Ba2SH2 (space group P-3m1), Sb substituting for S, 1 in 6 by PBEsol+SOC (remark: doubtful: the moment doesn't fit the electron count, so bands are partly filled on this k-mesh) → computed widest gap near the Fermi level 0.954 eV, computed gap between filled and empty levels 0.050 eV
MnMoP2 (space group P63/mmc), neutral Mo vacancy, 32-atom cell, from the pure elements by PET-OMat-S (machine-learned potential) → defect formation energy 2.6 eV
LaRu4B4 (space group P42/n), Ce substituting for La, 1 in 4 by r²SCAN → lattice constant a 7.535 Å, lattice constant c 3.995 Å, mean distance from the doped site to its 16 nearest neighbours 3.068 Å, change in volume per atom -0.578 %
cubic ZrBi (space group #198), neutral bismuth on the zirconium site, 32-atom cell by HSE → density of states within about 0.4 eV of the Fermi level 0.399 states/eV per atom
tetragonal YScTe (space group #129) by r²SCAN → lattice constant a 4.244 Å, lattice constant c 8.356 Å
Ga4Al2N3P3 (space group R3), neutral Ga vacancy (next to 3 N and 1 P), 24-atom cell by LAK → net spin moment of the cell 1 μB, largest spin moment on one atom 0.246 μB
chalcopyrite copper gallium selenide (space group #122), molybdenum on the copper site, 1 in 8 by HSE → computed widest gap near the Fermi level 0.520 eV, computed gap between filled and empty levels 0.000 eV; vs experiment: undoped CuGaSe2 (chalcopyrite, I-42d): band gap 1.68 eV (300 K)
NaH2I (space group P21/m) by PET-MAD-S 1.6+D3(BJ) (machine-learned potential) (remark: doubtful) → energy of formation -0.8 eV/atom
FePO4 (space group P-1), neutral H interstitial, 36-atom cell by GGA-PBEsol (remark: doubtful) → net spin moment of the cell 0.009 μB, largest spin moment on one atom 3.755 μB
HfTa2WC4 (space group R3m), Zr substituting for Ta (site 3 of 4), 25% Zr by r²SCAN → density of states within about 0.4 eV of the Fermi level 0.286 states/eV per atom
tetragonal NiAu₄(110) surface (space group #87), 4.5 Å film by AM05 (remark: doubtful: the average over energy may be far from the value at the Fermi level itself, and can even change the other way) → density of states within about 0.2 eV of the Fermi level 0.884 states/eV per atom
hexagonal ordered GaSb₀.₂₅P₀.₇₅ (space group #186) by LDA (remark: doubtful: it includes the strain energy of another functional's geometry) → energy of formation -0.3 eV/atom